Compound & Case & Functional & Remark & Result \\
\hline
first intermediate in the aqueous cleavage of the Si-O bond of Si(OSiH3)2F-OSiH3 (a cluster model of SiO2) by water (helped by NH4⁺) & 3 further explicit waters, etchant at 1 mol/L, associative path; at this point: adduct & B3LYP-D4/C-PCM & - & r(Si–O_leaving) 1.650 Å \\
gaseous SiO⁻ & doublet, anion of: silicon monoxide & ωB97X-D3(BJ) & more diffuse functions might bind the anion more & internuclear separation R(Si–O) 1.554 Å \\
intermediate in the aqueous cleavage of the Si-O bond of Si(OH)3-OH by HF & no further explicit waters, etchant at 1 mol/L, associative path; at this point: adduct & B3LYP-D4/C-PCM & - & r(Si–O_leaving) 2.011 Å; new-bond length d(Si–F) 1.681 Å; angle between the newly formed bond and the leaving-group bond 178 degrees \\
second transition state in the aqueous cleavage of the Si-O bond of Si-OH at a corner of the cage Si4O6, whose other corners bear H (a cluster model of SiO2) by F⁻ & 3 further explicit waters, etchant at 1 mol/L, associative path; at this point: Si-O forms & B3LYP-D4/C-PCM & - & r(Si–O_leaving) 1.708 Å; absolute value of the imaginary frequency 111 cm-1; incipient Si–O bond length 2.653 Å; bond angle between the attacking and departing groups 82 degrees \\
the second transition state in the aqueous cleavage of the Si-O bond of Si(OH)2F-OSiH3 (a cluster model of SiO2) by HO2⁻ (keeping its O-O bond) & 3 further explicit waters, etchant at 1 mol/L, associative path; at this point: Si-O breaks & B3LYP-D4/C-PCM & - & r(Si–O_leaving) 2.396 Å; absolute value of the imaginary frequency 111 cm-1 \\
first intermediate in the aqueous cleavage of the Si-O bond of SiF2-O in the ring SiF2O(SiH2O) (a cluster model of strained SiO2) by HF2⁻ & 3 further explicit waters, etchant at 1 mol/L, associative path; at this point: adduct & B3LYP-D4/C-PCM & - & r(Si–O_leaving) 1.704 Å \\
aqueous Si–O cleavage intermediate of Si(OSiH$_{3}$)$_{2}$(OH)-OSiH$_{3}$ (cluster model for SiO$_{2}$) with F⁻ as the attacking species & 3 further explicit waters, etchant at 1 mol/L, associative path; at this point: adduct & B3LYP-D4/C-PCM & - & r(Si–O_leaving) 1.760 Å; new-bond length d(Si–F) 1.747 Å; angle between the newly formed bond and the leaving-group bond 178 degrees \\
third transition state in the aqueous cleavage of the Si-O bond of Si(OH)3-OH by HF with H3PO4 & 3 further explicit waters, etchant at 1 mol/L, its parts already together, associative path; at this point: Si-O breaks & B3LYP-D4/C-PCM & - & r(Si–O_leaving) 2.281 Å; absolute value of the imaginary frequency 157 cm-1 \\
the second transition state in the aqueous cleavage of the Si-O bond of Si(CH3)3-OSi(OH)3 (a cluster model of a silylated oxide or low-k film) by HF & 3 further explicit waters, etchant at 1 mol/L, associative path; at this point: Si-O breaks and 2 H transfers & B3LYP-D4/C-PCM & - & r(Si–O_leaving) 1.927 Å; absolute value of the imaginary frequency 422 cm-1 \\
gas-phase reaction Si(CH3)3(NHSi(CH3)3) + SiF(OH)(OSiH3)2 → Si(CH3)3(OSiF(OSiH3)2) + Si(CH3)3(NH2) & second reactant: a molecular model of a silanol beside a fluoride; surface modeled: silica & ωB97X-D3(BJ) & - & r_Si–O (new bond in product 1) 1.67 Å; Mayer bond order (MBO) of the newly formed Si–O bond in the first product 1.02; net atomic charge on the first product's reaction-site Si from Hirshfeld population analysis 0.46 e; r(H–N) for the bond formed in the second product 1.01 Å; Mayer's bond order for the new hydrogen-nitrogen bond in the second-listed product 0.95 \\
second transition state for cleavage of the Si–O bond in the SiO$_{2}$ cluster model Si(OH)$_{3}$-OSi(OH)$_{3}$ by OH⁻ in water & 4 further explicit waters, etchant at 1 mol/L, associative path; at this point: Si-O breaks & B3LYP-D4/C-PCM & - & r(Si–O_leaving) 2.200 Å; absolute value of the imaginary frequency 168 cm-1 \\
first intermediate in the aqueous cleavage of the Si-O bond of Si(OSiH3)3-OH (a cluster model of SiO2) by NH2OH (by its O) & 3 further explicit waters, etchant at 1 mol/L, associative path; at this point: adduct & B3LYP-D4/C-PCM & - & r(Si–O_leaving) 1.669 Å \\
intermediate in the aqueous cleavage of the Si-O bond of Si(OH)-O at a bridgehead of the cage Si(OSiH2O)3SiH (a cluster model of SiO2) by OH⁻ & 3 further explicit waters, etchant at 1 mol/L, associative path; at this point: adduct & B3LYP-D4/C-PCM & - & r(Si–O_leaving) 1.684 Å \\
first saddle point on the reaction path for Si–O bond breaking by water with NH$_{3}$ assistance in the water-solvated SiO$_{2}$ model cluster Si(OH)F$_{2}$-OSiH$_{3}$ & 3 further explicit waters, etchant at 1 mol/L, associative path; at this point: Si-O forms and H transfer & B3LYP-D4/C-PCM & - & r(Si–O_leaving) 1.618 Å; absolute value of the imaginary frequency 159 cm-1; incipient Si–O bond length 2.289 Å; bond angle between the attacking and departing groups 83 degrees \\
the second transition state in the aqueous cleavage of the Si-O bond of Si(OSiH3)2(CH3)-OSiH3 (a cluster model of a low-k organosilicate) by water (helped by NH3) & 3 further explicit waters, etchant at 1 mol/L, associative path; at this point: Si-O breaks & B3LYP-D4/C-PCM & - & r(Si–O_leaving) 2.287 Å; absolute value of the imaginary frequency 125 cm-1 \\
second transition state in the aqueous cleavage of the Si-O bond of Si(OSiH3)2(CH3)-OSiH3 (a cluster model of a low-k organosilicate) by NH2OH (by its O) & 3 further explicit waters, etchant at 1 mol/L, associative path; at this point: Si-O breaks and H transfer & B3LYP-D4/C-PCM & - & r(Si–O_leaving) 2.429 Å; absolute value of the imaginary frequency 138 cm-1 \\